Simulation summary

trigonal Cd5ZnS6 (P31m); SevenNet-0 (machine-learned potential); ΔE_mix vs. P63mc CdS and P63mc ZnS 4.614 meV per atom
trigonal CdZn5S6 (P31m); PET-OMat-S (machine-learned potential); ΔE_mix vs. P63mc CdS and P63mc ZnS 6.536 meV per atom